crystal & system & method & remark & migration barrier over 10 Å from the lowest-energy site [eV] \\
\hline
Li_i in amorphous SiO2 & charge state +1, averaged over cells & r2SCAN & this method missed its lab check; a learned potential made the glass & 0.59 \\
interstitial Be impurity in hydrogenated silicon carbonitride dielectric (amorphous SiCN:H, [H] = 39 at.%) & charge state 0, averaged over cells & HSE06 on r2SCAN geometries & not checked against measurements; the glass is a bond-switching model; a lower path may be missing & 3.75 \\
an extra Co atom in amorphous Si3N4 & charge 0, mean over cells & PBEsol on r2SCAN geometries & not checked against measurements; a learned potential made the glass; an electronic state is unsure; the guest binds to a flaw of the glass in some cells; charge or spin leaves the guest in some cells; a lower path may be missing & 2.51 \\
a-SiOₓ with x = 1.5 and one extra Zn atom & charge state 0, averaged over cells & DD-PBE0 on r2SCAN geometries & not checked against measurements; the glass is a bond-switching model & 1.42 \\
an extra Li atom in amorphous La2O3 & charge +1, mean over cells & DD-PBE0 on r2SCAN geometries & not checked against measurements; a learned potential made the glass & 1.80 \\
Cu_i in amorphous Ga2O3 & charge state +2, averaged over cells & r2SCAN+rVV10 on r2SCAN geometries & not checked against measurements; a learned potential made the glass; a lower path may be missing & 3.12 \\
extra Ru atom in amorphous fluorosilicate glass (SiOF) with 7% F & charge state +1, averaged over cells & HSE06 on r2SCAN geometries & not checked against measurements; the glass is a bond-switching model & 0.49 \\
single Ru atom inserted into an organosilicate glass network (SiCOH) with a 2:3 ratio of methyl groups to Si atoms & charge state +1, averaged over cells & r2SCAN+rVV10 on r2SCAN geometries & not checked against measurements; the glass is a bond-switching model & 0.72 \\
an extra In atom in amorphous SiBCN with 8% H & charge +1, mean over cells & DD-PBE0 on r2SCAN geometries & not checked against measurements; the glass is a bond-switching model; the guest binds to a flaw of the glass in some cells & 1.78 \\
Na_i in amorphous Ga2O3 & charge state +1, averaged over cells & PBEsol on r2SCAN geometries & not checked against measurements; a learned potential made the glass & 2.41 \\
interstitial La atom in phosphosilicate glass with P/Si ratio 1/8 & charge state +1, averaged over cells & DD-PBE0 on r2SCAN geometries & not checked against measurements; the glass is a bond-switching model; a lower path may be missing; a saddle is unconfirmed & 3.08 \\
an extra Ru atom in amorphous Zn2SiO4 & charge 0, mean over cells & HSE06 on r2SCAN geometries & not checked against measurements; a learned potential made the glass; charge or spin leaves the guest in some cells; an electronic state is unsure; may be too low, as a lower state was found & 2.92 \\
extra Li atom in densified amorphous SiO2 & charge state +1, averaged over cells & r2SCAN & not checked against measurements; the glass is a bond-switching model & 0.78 \\
Ag_i in amorphous As2Se3 & charge state 0, averaged over cells & r2SCAN+rVV10 on r2SCAN geometries & not checked against measurements; a learned potential made the glass; charge or spin leaves the guest in some cells; the guest binds to a flaw of the glass in some cells & 0.60 \\
K_i in amorphous ZrO2 & charge state +1, averaged over cells & r2SCAN & not checked against measurements; a learned potential made the glass; a lower path may be missing & 3.79 \\
Li_i in amorphous Nb2O5 & charge state +1, averaged over cells & r2SCAN & not checked against measurements; a learned potential made the glass & 0.84 \\
an extra Na atom in amorphous silicon oxycarbide with 9% C and no H & charge +1, mean over cells & PBEsol on r2SCAN geometries & not checked against measurements; the glass is a bond-switching model & 0.56 \\
a-SiOₓ with x = 1.5 and one extra La atom & charge state +1, averaged over cells & r2SCAN+rVV10 on r2SCAN geometries & not checked against measurements; the glass is a bond-switching model; may be too low, as a lower state was found & 1.96 \\
interstitial Sb in organosilicate glass (SiCOH) with a methyl-to-Si ratio of 1 & charge state 0, averaged over cells & r2SCAN+rVV10 on r2SCAN geometries & not checked against measurements; the glass is a bond-switching model; an electronic state is unsure & 2.05 \\
interstitial Mo in organosilicate glass (SiCOH) with a methyl-to-Si ratio of 1 & charge state 0, averaged over cells & DD-PBE0 on r2SCAN geometries & not checked against measurements; the glass is a bond-switching model; charge or spin leaves the guest in some cells; an electronic state is unsure; a lower path may be missing & 3.00 \\
Cu_i in amorphous Zr2Al2O7 & charge state +1, averaged over cells & PBEsol on r2SCAN geometries & not checked against measurements; a learned potential made the glass & 1.38 \\
extra Cu atom in borophosphosilicate glass with 3 B and 2 P per 14 Si & charge state +1, averaged over cells & PBEsol on r2SCAN geometries & not checked against measurements; the glass is a bond-switching model; a lower path may be missing & 1.66 \\
Li_i in amorphous Ta3N5 & charge state +1, averaged over cells & r2SCAN+rVV10 on r2SCAN geometries & not checked against measurements; a learned potential made the glass; a lower path may be missing & 2.15 \\
single Zn atom inserted into an organosilicate glass network (SiCOH) with a 2:3 ratio of methyl groups to Si atoms & charge state 0, averaged over cells & PBEsol on r2SCAN geometries & not checked against measurements; the glass is a bond-switching model; a lower path may be missing & 0.94 \\
interstitial Cu impurity in hydrogenated silicon carbonitride dielectric (amorphous SiCN:H, [H] = 39 at.%) & charge state 0, averaged over cells & r2SCAN & not checked against measurements; the glass is a bond-switching model & 1.53 \\
Cu_i in amorphous GeO2 & charge state 0, averaged over cells & HSE06 on r2SCAN geometries & not checked against measurements; a learned potential made the glass & 1.95 \\
Mg atom inserted into amorphous SiBCN containing 8% H & charge state 0, averaged over cells & r2SCAN+rVV10 on r2SCAN geometries & not checked against measurements; the glass is a bond-switching model; the guest binds to a flaw of the glass in some cells & 3.10 \\
a-SiOC with 9% C and no H, with a single La interstitial & charge state +1, averaged over cells & HSE06 on r2SCAN geometries & not checked against measurements; the glass is a bond-switching model; an electronic state is unsure; a lower path may be missing; charge or spin leaves the guest in some cells & 3.44 \\
Cu atom inserted into amorphous SiOCN containing 11% H & charge state 0, averaged over cells & HSE06 on r2SCAN geometries & not checked against measurements; the glass is a bond-switching model & 1.62 \\
extra Rb atom in amorphous fluorosilicate glass (SiOF) with 7% F & charge state +1, averaged over cells & DD-PBE0 on r2SCAN geometries & not checked against measurements; the glass is a bond-switching model & 1.33 \\
an extra La atom in organosilicate glass (SiCOH) with one methyl group to each Si & charge +1, mean over cells & r2SCAN+rVV10 on r2SCAN geometries & not checked against measurements; the glass is a bond-switching model; charge or spin leaves the guest in some cells; a saddle is unconfirmed; a lower path may be missing & 3.72 \\
an extra K atom in silicon-rich hydrogenated amorphous silicon nitride (SiN:H) with 13% H & charge +1, mean over cells & DD-PBE0 on r2SCAN geometries & not checked against measurements; the glass is a bond-switching model; a lower path may be missing & 5.72 \\